Relaxed structures from a DFT study of the gas-phase insertion TiF4 + GeH2 → Ti(GeH2F)F3

They can include metastable forms and fragments. Learned potentials proposed many of the starting structures.

A free molecule (4 F, 1 Ge, 2 H and 1 Ti atoms, singlet), relaxed in ωB97X-D3(BJ):
8
pbc="F F F"
Ti 0.65 -0.49 0.794
F 0.874 -2.174 0.376
F 2.285 0.153 0.81
F 0.027 -0.065 2.372
F -1.289 -0.538 0.023
Ge -0.473 0.803 -1.049
H -1.386 2.023 -0.843
H -0.689 0.289 -2.483

An intermediate (4 F, 1 Ge, 2 H and 1 Ti atoms, singlet), relaxed in ωB97X-D3(BJ):
8
pbc="F F F"
Ti 0.263 -0.425 0.453
F -0.651 -0.774 1.896
F 0.158 -1.923 -0.453
F 1.965 -0.307 0.816
F -0.041 1.534 0.565
Ge -0.77 1.405 -1.258
H -1.469 0.067 -0.596
H 0.545 0.425 -1.424
